DFT results

HSE06 gives SnTe in Cmcm a calculated Eg (monolayer) of 1.02 eV.